Computed values

adlayer of TiCp on N/Ti-terminated TiN(100), 1.34 nm² surface supercell / rev-vdW-DF2 / mean Bader charge per adsorbate (5.2 per nm²): 0.19 e